First-principles data

La4PdZn (P4/mcc, tetragonal)
functional: HSE06
calculated band gap: 0.00 eV

Hg3ZnTe4 (R3m, rhombohedral), (11-20)-oriented surface, t_film = 4.5 Å
functional: r²SCAN
mean nearest-neighbor separation: 2.694 Å
extent of the slab's atomic coordinates along the surface normal: 2.907 Å
separation of the closest pair of atoms: 2.569 Å

K2Mg2AsSb (P4mm, tetragonal)
functional: HSE06
C44: 13.35 GPa
isotropic Poisson ratio (VRH): 0.224
polycrystalline longitudinal sound velocity: 4.046 km/s
aggregate shear-wave velocity V_S: 2.412 km/s
elastic Debye temperature θ_D: 257.4 K

Ti4Mn4Co4SnGe3 (P-43m)
functional: r2SCAN+rVV10
hole eff. mass (directional harmonic avg.): 0.413 m0
alloy formation enthalpy from the F-43m parent compounds TiMnCoGe and TiMnCoSn: 16.42 meV atom⁻¹

WMoSe4 (P-6m2, hexagonal), substitutional Nb impurity at the W site, substitution level 1/4
functional: LDA
calculated occupied-unoccupied gap: 0.000 eV

Co3Si (I4/mmm, tetragonal), (100)-oriented surface, t_film = 7.1 Å
functional: r²SCAN
remark: doubtful
work function φ: 4.51 eV

MgCdS2 (Cm)
functional: r²SCAN
hole eff. mass (directional harmonic avg.): 0.609 m0
G_VRH: 19.11 GPa
aggregate Young's modulus Y (VRH): 51.91 GPa
isotropic Poisson ratio (VRH): 0.358
polycrystalline longitudinal sound velocity: 4.982 km/s
aggregate shear-wave velocity V_S: 2.343 km/s

ZrSe3, substitutional Sb impurity at the Se site (3-fold site) in a sheet, 16.7% Sb substitution
functional: r²SCAN
unit cell dimension a: 3.699 Å
length of lattice vector b: 5.469 Å
thickness d from the bottommost to the topmost atom: 6.847 Å
mean dopant–nearest-neighbour distance: 2.626 Å
per-atom area change ΔA/A_0: -2.397 %

Au3Sb2 (R-3m, rhombohedral), substitutional As impurity at the Sb site, substitution level 1/14
functional: PBEsol
density of states within about 0.4 eV of the Fermi energy: 0.432 states/eV per atom

CoNi5 (P-6m2)
functional: MEAM (force field)
min. optical phonon freq. at Γ (imag. as negative): 76.76 1/cm

FePt5Zn4 (P4/mmm)
functional: r²SCAN
volume: 14.1 Å^3/atom

Sr2SbBr (I41/amd), (101) surface, 17.5 Å film
functional: PET-MAD-S 1.6 (machine-learned potential)
γ_surf: 0.38 J m⁻²

IrAs3 (Im-3), Os substituting for Ir, 1 in 8
functional: PET-OMat-S (machine-learned potential)
substitution energy: 0.88 eV

Ba2WO5 (Pnma, orthorhombic), substitutional Ti impurity at the W site, substitution level 1/4
functional: r²SCAN
unit cell dimension a: 7.493 Å
length of lattice vector b: 5.760 Å
cell parameter along the c axis: 11.42 Å
average distance from the dopant site to its 6 nearest neighbors: 1.988 Å
relative change in mean atomic volume: 0.421 %

Sc3Ir3Ge2Si (P31m, trigonal), neutral Ge vacancy, supercell size: 27 atoms
functional: r²SCAN
density of states within about 0.4 eV of the Fermi energy: 0.436 states/eV per atom

Zr3AlS (Cmcm, orthorhombic), neutral Al antisite on the Zr site (15-fold site), supercell size: 30 atoms
functional: TM
density of states within about 0.4 eV of the Fermi energy: 0.645 states/eV per atom

Y5RuCu4, (110)-cut slab, about 7 Å thick, with gold in place of the outermost copper
functional: LDA
work function φ: 3.14 eV

TiTaAl4 (Cmcm, orthorhombic), neutral N in an interstitial position, 36-atom host supercell, chemical potentials taken from the elemental phases
functional: MS-PBEl
remark: doubtful: it includes the strain energy of another functional's geometry
E_form: -0.37 eV

CdHg2Zn2Te5 (I-4m2, tetragonal), (100)-oriented surface, t_film = 6.7 Å
functional: r²SCAN
γ_surf: 0.25 J m⁻²

Cs3KSc4Te8 (Imm2, orthorhombic)
functional: PET-OMat-S (machine-learned potential)
G_VRH: 16.53 GPa
aggregate Young's modulus Y (VRH): 41.57 GPa
maximum phonon frequency at Γ (simulation cell): 230.1 1/cm
alloy formation enthalpy from the P63/mmc parent compounds CsScTe2 and KScTe2: 4.675 meV atom⁻¹
isotropic Poisson ratio (VRH): 0.257
polycrystalline longitudinal sound velocity: 3.262 km/s

BaPd2P2 (Cmme, orthorhombic), substitutional Pt impurity at the Pd site (4-fold site), substitution level 1/12
functional: vdW-DF
density of states within about 0.4 eV of the Fermi energy: 0.507 states/eV per atom

Ta3Mo2Rh, (010) film, about 13 Å thick ({110} on the underlying cubic axes), with Mn for the outermost Mo
functional: HSE06
calculated band gap: 0.00 eV

MgYbGa4 (P-6m2), Ca substituting for Yb, 1 in 6
functional: HSE06
remark: doubtful
density of states within about 0.4 eV of the Fermi energy: 0.161 states/eV per atom

BaMgAu2Zn2 (C2/m, monoclinic), neutral O in an interstitial position, 24-atom host supercell, chemical potentials taken from the elemental phases
functional: r2SCAN+D3(BJ)-ATM
E_form: -3.48 eV